Simulation summary

H interstitial near the Ge(111) interface with GeO2, 2.9 Å from interface 1 into the Ge, q = +1: bonded to 1 Ge, q = -1: bonded to 1 Ge / HISS (remark: one site in one model; shallow levels aren't counted; its depth differs with its charge) / stable defect charge at E_F − E_V = 0, with E_V that of Ge: 1 e / equilibrium charge state at E_F = E_C in Ge: -1 e
amorphous In2O3, In atom (bonded to 6 O; 3.41 Å from the defect) at interstitial H (charge -1; as H on metal; nearest metals In at 1.9 Å, In at 2.1 Å, In at 2.9 Å, In at 3.3 Å and In at 3.4 Å) / LAK on r2SCAN geometries (remark: such values missed their lab check, which had only other elements; a learned potential made the glass; usually not the lowest form at this charge; the sign means little, as η is near 1) / ¹¹⁵In quadrupolar coupling constant C_Q: -124 MHz
vacancy-compensated Y-doped Pca2₁ Hf0.5Zr0.5O2, Y on 12.5% of cation sites and vacancies on 3.12% of O sites, ε = +2% (biaxial), (111) film, Hf14Zr14Y4O62 SQS supercell, uniform P reversal, oxygen moving across the cation planes via a Pbcm structure / PBEsol (remark: the same calculation in r2SCAN+rVV10 missed its lab check; the polar phase is strongly distorted; real films switch at far lower fields) / intrinsic coercive field from the maximum slope of the switching path, forward: 22.4 MV/cm / backward intrinsic coercive field (maximum-slope estimate from the switching path): 23.1 MV/cm
wurtzite-type Al0.75Sc0.25N containing 4.17 at.% substitutional phosphorus on an anion basis, zero stress, one Al36Sc12P2N46 SQS supercell, best unconstrained minimum-energy path found for switching 48 f.u. / r2SCAN+rVV10 (remark: not checked against measurements) / polarization switching barrier: 77.9 meV per formula unit
SiCl4/Mo3Si(110) (Si termination, CO precoverage 3.0 nm⁻²), lateral cell area: 1.35 nm² / RPBE//rev-vdW-DF2 (remark: the same calculation in rev-vdW-DF2 missed its lab check on clean surfaces) / adsorption energy E_ads (negative = bound): 0.33 eV / adsorption energy difference from the bare surface (positive if weaker): 0.03 eV
freestanding HfO2 membrane with (001) faces and 6 cation layers, derived from the monoclinic P21/c polymorph, Lu-doped on Hf sites in a 2×1 cell, 2 Lu and 1 O vacancy per 53 Å² cell, bare, dopants in the middle layers / r2SCAN+rVV10 (remark: not checked against measurements) / Lu dopant solution energy vs. bixbyite Lu2O3 taken in and monoclinic HfO2 expelled: 0.823 eV per Lu / absolute change on doping in the vacuum-level difference between the two faces: 0.19 eV
Hf0.5Zr0.5O2:(Ca,Ta) in the polar Pca2₁ phase, on 6.25% and 12.5% of cation sites respectively, fully relaxed, one Hf13Zr13Ta4Ca2O64 SQS, uniform shift-across (SA) switching path through Pbcm, O passing through the cation planes / r²SCAN (remark: not checked against measurements) / polarization switching barrier: 154.9 meV per formula unit / energy of the polarization-reversed state with respect to the starting state, for a fixed dopant arrangement: 3.3 meV per formula unit / P_s = ΔP/2 along the c axis: 69.7 μC/cm²
interstitial H near the interface of HfO2/SiO2 on Si(001), 4.8 Å into the amorphous HfO2 from interface 2, the first interface of SiO2 with HfO2, bonded to 1 O at charge +1, bonded to 3 Hf at charge -1 / TASK (remark: one site in one model; one charge is only metastable; the same calculation in HSE06 missed its lab check) / +1/-1 trap level above the silicon valence band edge: -0.21 eV
Ru(0001) with one fcc-bound H atom per top-layer Ru atom, C atom (in C16H41HfN4, which has no bond to the surface; bonded to 3 H and C; one of 8 alike) of reacted Hf(NEt2)4 (turned into C16H41HfN4 (with H from the slab, with no bond to the surface)), θ = 0.63 nm⁻² / PBEsol ΔSCF on r2SCAN+rVV10 geometries (remark: its lab check passed, but had no case like this; other products may be lower; the hole is probably overscreened in this small cell) / E_B(C 1s) (E_F = 0, calibrated to one experimental line): 285.16 eV
HCO on Ir(211) with 12.8 preadsorbed F atoms per nm², lateral cell area: 1.09 nm² / RPBE//rev-vdW-DF2 (remark: the same calculation in rev-vdW-DF2 missed its lab check on clean surfaces; the layer rearranges into a higher form than its reference, and a lower one may exist) / formation energy relative to CH4(g), H2O(g) and H2(g): 3.00 eV / adsorption energy difference from the bare surface (positive if weaker): 1.82 eV
diamond(110):H, neutral Ge atom on C's site, lateral cell area of 1.07 nm² / ωB97M-V//r2SCAN+rVV10 (remark: r2SCAN+rVV10 missed its lab check) / E_seg (atomic layer 5 → 1, negative = favorable): -3.19 eV / energy change on moving the solute from the fifth to the second atomic layer (negative if favourable): -1.20 eV / segregation energy, E(atomic layer 3) − E(atomic layer 5): -0.29 eV / energy change on moving the substituent from the fifth atomic layer to the fourth (negative if favourable): -0.06 eV
H–Si(100)(2×1) with one Si–H bond per dimer atom, C atom (in C5H7NiO2; bonded to H and 2 C) of the adsorbed product of the step Si-H* + Ni(acac)2 → Si-Ni(acac)* + Hacac, θ = 0.85 nm⁻² / r2SCAN ΔSCF on r2SCAN+rVV10 geometries (remark: not checked against measurements; the product may have lower forms) / core-level C 1s binding-energy shift (relative to C bonded to H and 2 C in gaseous Ni(acac)2): -0.99 eV / initial-state part of the C 1s shift (relative to C bonded to H and 2 C in gaseous Ni(acac)2): 0.33 eV / final-state (screening) part of the C 1s shift (relative to C bonded to H and 2 C in gaseous Ni(acac)2): -1.32 eV
monoclinic O2Zr, Sb substituting for Zr, spin-polarized, total moment 0 μB at charge state +1 and 1 μB at charge state 0 / HSE06 (remark: one charge is never the lowest (negative U); the host also self-traps holes; such values missed their lab check) / emission FWHM at 0 K for hole capture in charge state 0: 0.57 eV
bare tetragonal W2N(001), of the β-Mo2N type, etch step HBr(g) → Br (on 2 W) + H (on 1 W) (HBr splitting its H-Br bond, starting over W and N), 1.46 nm² cell / RPBE//r2SCAN+rVV10 (remark: not checked against measurements; its electronic state is in doubt; the surface is metastable, as it has a lower form) / reaction energy from the separated reactants to the product: -2.13 eV
gaseous SiMe3, name: trimethylsilyl radical / binary-encounter-Bethe (BEB) theory on Hartree-Fock orbitals with an ωB97M-V threshold (remark: this method missed its lab check) / maximum total electron ionization cross section σ_max: 12.5 Å²
H-covered Si0.5Ge0.5(100) surface (2×1, 1 H on each dimer atom), etch step (*Ge)(*Si)GeF2 + HF(g) → (*Ge)GeF3 + *SiH (HF breaking the Ge-Si back bond; once the site has reacted with 1 HF), the Ge atom with initial neighbours F 1.75 Å, F 1.77 Å, Si 2.39 Å, Ge 2.43 Å, cleaving its 2.39 Å bond, 1.22 nm² slab cell / HSE06-D3(BJ)//r2SCAN+rVV10 with a CCSD(T) cluster correction (remark: r2SCAN+rVV10 missed its lab check on barriers; one random arrangement of the alloy) / E_a (from the adsorbed state): 2.32 eV / transition state energy E_TS referenced to the free reactants: 1.97 eV / reverse barrier: 2.17 eV